First-principles data

We ran DFT-r2SCAN on vacancy-mediated migration of La in orthorhombic molybdenum nitride (MoN) (space group Pnma, orthorhombic) (substituting for Mo, with an Mo vacancy partner, cell setting b < c < a) (remark: a structure wasn't relaxed in its final electronic state) and found that its Bader charge of La (at the transition state) is 1.65 e, its magnetic moment of La (at the transition state) is 0.04 μB, its relaxation volume (at the transition state) is 11.7 Å³, its shortest La-N distance (at the transition state) is 2.28 Å and its shortest La-Mo distance (at the transition state) is 2.69 Å.